We ran PBEsol on the band of the O-H stretch of weakly hydrogen-bonded OH bonded to Si (one mode per cell) at the reacting site before the step O-H* + O-MoCl4* → (O)2MoCl3* + HCl (earlier: MoCl5 binds at O-H and loses Cl as HCl) on amorphous SiO2 with 4.1 OH/nm² (cell area 1.5 nm²) (remark: such values missed their lab check in r2SCAN+rVV10; one small patch, and a learned potential made the glass) and found that its harmonic wavenumber is 3568 cm-1.